GW (G₀W₀@PBE) predicts that YGa4ScN6 (P3m1) has a computed smallest direct gap of 2.947 eV.